Computed values

## amorphous HfO2 with 6.7×10¹⁴ OH/cm², MoCl5 adsorbed on a full inhibitor layer of butylphosphonic acid (bound by BuPO3H2 + OH* → PC4H10O3* + H2O; 3.3 per nm²), less one molecule per cell,, A = 1.19 nm² per cell
r²SCAN+rVV10 results
remark: not checked against measurements; includes a rearrangement of the surface; one patch of a glass that a learned potential made
non-dissociative adsorption energy (negative if bound): -1.44 eV